Simulation summary

crystal, space group, functional, average distance from the Ti site to its 4 nearest neighbors [Å]
Ti3Si3N8, Pm, DFT (PBEsol), 1.904
TiSi2O6, C2, DFT (PBEsol), 1.801
Ti2GeO6, C2, r2SCAN meta-GGA, 1.815
TiSiN2O, Cc, DFT (PBE), 1.898
TiSi3O8, C2, DFT (PBE), 1.814
ordered Zr0.5Ti0.5O2, C2, DFT (PBEsol), 1.812